First-principles data

compound, symmetry, method, remark, result
PtCo₂Al, "I-4m2, #119", PBEsol, -, lowest optical phonon at the zone centre (negative if imaginary) 140.2 cm⁻¹
Hf₂ZnN, "P6₃/mmc, #194", SOGGA, -, lowest optical phonon at the zone centre (negative if imaginary) 48.85 cm⁻¹
Cs₂AgIrCl₆, "P-3m1, #164", PBEsol, -, lowest optical phonon at the zone centre (negative if imaginary) 41.84 cm⁻¹; mean electronic relative permittivity 3.293; long-wavelength refractive index (mean over directions) 1.815; birefringence (extraordinary less ordinary index) 0.110
Hg₇Cu, "Fmmm, #69", WC, doubtful: it relaxed to a cell whose proportions differ from the given one's by over 8%, lowest optical phonon at the zone centre (negative if imaginary) 43.52 cm⁻¹
Al₅As₂Sb₃, "R3m, #160", PBEsol, -, lowest optical phonon at the zone centre (negative if imaginary) 38.84 cm⁻¹
SrNbOsGa, F-43m, r2SCAN, -, lowest optical phonon at the zone centre (negative if imaginary) 120.2 cm⁻¹
InGa₂N₂As, "P3m1, #156", HSE06, -, lowest optical phonon at the zone centre (negative if imaginary) 61.70 cm⁻¹
MoNi₅, "P-62m, #189", HSE06, -, lowest optical phonon at the zone centre (negative if imaginary) 130.5 cm⁻¹